formula; symmetry; system; functional; calculated band gap [eV]
H4PbNCl3; No. 146; -; DFT (LDA); 2.6
Ga3AlPAs3; Pmm2; -3% biaxial strain in the (001) plane; TASK; 1.9
MgNi5; No. 65; -; DFT-PBEsol; 0.0
CuAlSTe; Cc; +3% biaxial strain in the (001) plane; hybrid DFT (HSE06); 2.4